We ran r2SCAN on the (201) surface of IrPtSi3 [Pnma] and found that its surface energy is 1.84 J m-2.
We ran r2SCAN on a (10-17) slab of SrYAsS [R3m] and found that its surface energy is 0.80 J m-2.
We ran PBE on a (111) slab of C15 LaOs2 [Fd-3m] and found that its surface energy is 1.30 J m-2.
We ran r2SCAN on a (11-20) slab of Sm3Ni2RuAl3 [P-62m] (spin polarization neglected) and found that its surface energy is 1.34 J m-2.
We ran r²SCAN+rVV10 on a (100) slab of CsPdTe [C2/m] and found that its surface energy is 0.18 J m-2.
When a (110) slab of AcPdP [I41md] is calculated with r2SCAN, the surface energy is 1.06 J m-2.
When a (10-1) slab of MgPt2TiO4 [C2/m] is calculated with r2SCAN, the surface energy is 1.20 J m-2.
When a (13-1) slab of PdPtCu [C2/m] is calculated with r2SCAN, the surface energy is 1.65 J m-2.
When a (211) slab of B2 PdBe [Pm-3m] is calculated with r2SCAN, the surface energy is 1.92 J m-2.
When the (211) surface of Zr2RePd [Fm-3m] is calculated with r²SCAN+rVV10, the surface energy is 2.51 J m-2.
When a (110) slab of antiperovskite Ca3SnO [Pm-3m] (same orientation, cut at a different position) is calculated with r2SCAN (remark: may be polar), the surface energy is 1.41 J m-2.
We ran r2SCAN on a (001) slab of LaIr2Si2 [I4/mmm] and found that its surface energy is 1.40 J m-2.
We ran r2SCAN on a (0001) slab of LiNb2O4 [P-3m1] and found that its surface energy is 0.05 J m-2.
We ran r²SCAN+rVV10 on the (01-12) surface of 2H-CdI2 [P-3m1] and found that its surface energy is 0.20 J m-2.
When a (110) slab of Tl2Cd2O3 [C2/m] is calculated with r²SCAN+rVV10 (remark: perhaps lowered by a distortion), the surface energy is 0.51 J m-2.
When a (310) slab of Ca3Ir [Pm-3m] (same orientation, cut at a different position) is calculated with PBE (remark: perhaps lowered by a distortion), the surface energy is 0.39 J m-2.
When a (10-13) slab of LaAuSi [P63/mmc] is calculated with PBE, the surface energy is 1.04 J m-2.
We ran r2SCAN on the (111) surface of Pd4P [P-421c] and found that its surface energy is 1.49 J m-2.
We ran r2SCAN on a (001) slab of Ni3Sb2Se2 [C2/m] (spin polarization neglected) and found that its surface energy is 0.54 J m-2.
We ran r2SCAN on a (001) slab of BaY2BeO5 [I4/mcm] (same orientation, cut at a different position) (remark: may be polar) and found that its surface energy is 3.22 J m-2.
When a (110) slab of Yb3PtN [Pm-3m] (same orientation, cut at a different position) is calculated with r²SCAN+rVV10 (remark: perhaps lowered by a distortion), the surface energy is 1.32 J m-2.
When a (110) slab of CaRh2B2 [Fddd] is calculated with r2SCAN, the surface energy is 1.63 J m-2.
We ran r²SCAN+rVV10 on the (10-10) surface of BaCuSb [P63/mmc] and found that its surface energy is 0.77 J m-2.
When a (01-12) slab of Li2Al3SbO8 [R-3m] is calculated with r2SCAN, the surface energy is 1.43 J m-2.
When a (110) slab of B2 IrAl [Pm-3m] is calculated with r2SCAN, the surface energy is 1.97 J m-2.
When a (10-10) slab of K2W3P3 [P-6m2] is calculated with PBE, the surface energy is 0.37 J m-2.
We ran r2SCAN on the (001) surface of RbPd2Ge2 [I4/mmm] (another cut) and found that its surface energy is 0.51 J m-2.
We ran r²SCAN+rVV10 on a (102) slab of LiHS [P4/nmm] and found that its surface energy is 0.22 J m-2.
When a (103) slab of AcZnSi [I41md] is calculated with r2SCAN, the surface energy is 1.03 J m-2.
When a (010) slab of SrTiO3 [Cmcm] is calculated with r²SCAN+rVV10, the surface energy is 0.88 J m-2.
We ran r2SCAN on the (100) surface of BaPd2Si [Pmmn] and found that its surface energy is 0.94 J m-2.
When a (102) slab of chalcopyrite CuGaS2 is calculated with r2SCAN, the surface energy is 0.61 J m-2.